Computed values

| compound | symmetry | case | functional | remark | result |
|---|---|---|---|---|---|
| β-gallium(III) oxide | - | N_O–Fe_Ga center, charge +1, spin 5/2, on the Ga site with 6 O at a mean 2.00 Å and the O site with 3 Ga at a mean 1.87 Å, about Cs symmetry, nucleus: O with 3 Ga at 1.87 to 2.09 Å and 1 Fe at 2.01 Å, 2.01 Å from the atom with the most spin | HSE06 | - | ¹⁷O A-tensor eigenvalue of smallest magnitude -7.29 MHz; ¹⁷O principal hyperfine coupling constant (middle by magnitude) -7.63 MHz; ¹⁷O HFC principal value Aii (greatest in magnitude) -17.1 MHz; A_iso^core(¹⁷O) 2.79 MHz |
| MoCl5 adsorbed on a free monolayer of WSe2 | - | coverage 0.66 per nm², intact | RPBE-D3//r²SCAN+rVV10 | not checked against measurements; the gap nearly closes, so it's sensitive to the cell and method | adsorption energy (negative if bound) -0.74 eV |
| beta-silicon nitride | #176 | Si_N–Mg_Si center, charge 0, spin 1/2, on the N site with 3 Si at a mean 1.73 Å, about Cs symmetry, nucleus: Mg with 3 N at 2.12 to 2.18 Å and 1 Si at 2.45 Å, part of the defect, 2.53 Å from the atom with the most spin | HSE06 | - | e²qQ/h for ²⁵Mg -17.1 MHz; EFG asymmetry parameter η 0.76; spin density integrated over the atom's Voronoi cell 0.133 electrons; site-projected net spin of s character (PAW sphere) -0.001 electrons; p-orbital spin population in the atom's PAW sphere 0.021 electrons; d-projected spin magnetization within the atom's PAW sphere 0.013 electrons |
| the second transition state in the aqueous cleavage of the Al-P bond of AlCl2(H2O)-PH2 (a cluster model of AlP) by H3PO4 | - | 3 further explicit waters, etchant at 1 mol/L, a path on which the metal first binds the new group; at this point: Al-O forms | B3LYP-D4/C-PCM | the vibrations don't confirm a saddle | aluminum–phosphorus separation along the bond to the leaving group 2.560 Å; imaginary-mode frequency νi (magnitude) 14 cm^-1; bond-forming Al–O distance 3.130 Å; angle between the forming bond and the leaving-group bond 81 deg |
| SiH₃SiH₂–H bond-breaking step Si₂H₆* → SiH₃SiH₂* + H* on Si-terminated TaSi₂(10-12) with 7.9 CH₃ nm⁻² preadsorbed | - | supercell area of 1.53 nm² | rev-vdW-DF2 | this method missed its lab check on clean surfaces' barriers; the surface itself rearranges; an adsorbed state may be short-lived; it may split as it lands; the layer has a lower arrangement that the search missed; the layer rearranges into a higher form than its reference, and a lower one may exist; the barrier may be too low, as DFT didn't follow the whole path | ETS − EIS, with the adsorbed reactant as initial state 0.12 eV |
| cubic boron arsenide | #216 | Fe_B center, net charge +1 e | HSE06 (partly with r²SCAN force constants) + T-matrix | not checked against measurements; from a small supercell, whose images affect the defect strongly | frequency of the lowest phonon-scattering resonance, sharp or broad, determined from scattering phase shifts 3.6 THz |
| gas-phase dissociative ionization e⁻ + VCl3(NEt2) → VCl2(NEt2) + Cl⁺ + 2 e⁻ | - | - | r²SCAN-D4//ωB97X-D3(BJ) | not checked against measurements; a structure keeps a stray imaginary mode | thermodynamic threshold (T = 0 K) 16.77 eV |
| aqueous cleavage of the Si-O bond of Si-OH at a bridgehead of the cage Si(OSiH2O)3SiH (a cluster model of SiO2) by water | - | microsolvated by 3 additional waters, in pure water, associative channel | LC-ωPBE-D3(BJ)/SMD//B3LYP-D4 | this method missed its lab check; the change with temperature is unreliable | log10(k_Eyring/s⁻¹) per bond at 80 °C in pure water -1.2; log10(k_Eyring/s⁻¹) per bond at 160 °C in pure water -0.5 |
| GaAlAs₂ (P-4m2) doped with magnesium to 6.8×10²⁰ cm⁻³ (6.25% of the aluminum sites) | - | ordered alloy, neutral dopants in a periodic supercell, undoped r2SCAN lattice parameters, without SOC | HSE06 on r²SCAN geometries | not checked against measurements | shift of the valence band maximum on doping, referenced to the host atomic cores 0.093 eV; unfolded weight at the valence band edge Ev 97 %; Mg character of the VBM 0.5 %; conduction-band shift ΔEc relative to the undoped crystal, aligned at the host cores 0.037 eV; band-unfolding weight of the CBM state 97 %; Mg character of the CBM 0.1 % |
| (111) surface of silicon with one F atop every top-layer Si atom | - | etch step (*Si)SiF3 + Cl(g) → *Si• + SiClF3(g) (Cl• breaking the last Si-Si back bond; once the site has reacted with 2 F2), 1.15 nm² supercell | HSE06-D3(BJ)//r²SCAN+rVV10 with a CCSD(T) cluster correction | this method missed its lab check on barriers; an adsorbed atom starts beneath the surface; its electronic state is in doubt; semilocal DFT tends to lower or remove radicals' barriers | intrinsic activation energy (relative to the adsorbed reactant) 0.43 eV |
| amorphous 1:3:6 indium-gallium-zinc oxide | - | O atom (of a hydroxyl; neighbours Zn at 1.96 Å (which has 4 O), Zn at 2.01 Å (4 O); H at 0.969 Å; 0.97 Å from the defect) at interstitial H (charge -1; as a hydroxyl; nearest metals Ga at 2.3 Å, Zn at 2.3 Å, Zn at 2.6 Å, Zn at 2.7 Å and Zn at 2.8 Å) | HSE06 on r²SCAN geometries | such values missed their lab check; a learned potential made the glass; metals trap two of the electrons, and in HSE06 such forms are almost never as stable as charge +1 | NQCC C_Q for ¹⁷O -6.25 MHz; EFG asymmetry parameter η 0.49 |
| reaction of [Hf(OH)₄(H₂O)₂] with C₅H₂F₆O₂ in water to give [Hf(C₅HF₆O₂)(OH)₃(H₂O)] and 2 H₂O | - | ligand, in any protonation state: hexafluoroacetylacetonate | PBE0-D3(BJ)/SMD//B3LYP-D4 with 12 explicit outer waters | not checked against measurements, and ωB97M-V/SMD's mean absolute error on binding constants is 2.5 log units | log K at 25 °C 11.7 |
| clean (10-10) surface of ruthenium | - | recoil ejection of Ru from the surface, Ru given 8.884 eV along the outward surface normal, 10 Ru-Ru bonds to the rest of the surface, Δz = 0.68 Å below the highest atom, 0.92 nm² cell, 0 K, single run | r²SCAN molecular dynamics | - | local magnetic moment in the atomic spheres of the Ru at 14.19 fs 0.80 Bohr magnetons; local magnetic moment in the atomic spheres of the Ru at 26.07 fs 1.92 Bohr magnetons; local magnetic moment in the atomic spheres of the Ru at 40.78 fs 2.22 Bohr magnetons; local magnetic moment in the atomic spheres of the Ru at 53.41 fs 2.50 Bohr magnetons; local magnetic moment in the atomic spheres of the Ru at 69.92 fs 2.78 Bohr magnetons; local magnetic moment in the atomic spheres of the Ru at 89.43 fs 2.91 Bohr magnetons |
| molybdenum phosphide (MoP) | #187 | La_Mo center | r2SCAN | - | QTAIM atomic charge q(La) 1.28 e; La magnetic moment 0 Bohr magnetons; trace of the relaxation volume tensor 20.2 Å3; minimum La-P distance 2.66 Å; minimum La-Mo distance 3.23 Å |
| bare monoclinic HfO2(001) | - | surface Hf atom (bonded to 5 O, and to O of the adsorbate; 0.8 Å below the adsorbate-free surface's top heavy atom; one of 2 alike) beside intact adsorbed Si(OEt)4, coverage 0.95 per nm² | r²SCAN on r²SCAN+rVV10 geometries | the surface is metastable, as it has a lower form; partly dissociated, with a bond stretched by over 18%; at best metastable, as a reacted form is lower | Bader effective charge of hafnium in the ground state 2.60 e; Bader charge on Hf in the core-hole state, including the charge of the hole 2.74 e; max–min spread in initial-state Hf 4f7/2 chemical shifts among like atoms 0.18 eV |
| gas-phase dissociation Ta(NEt)I3 → Ta(NEt)I2 + I | - | - | CCSD(T)//ωB97X-D3(BJ) | not checked against measurements | bond cleavage energy at 0 K 3.43 eV |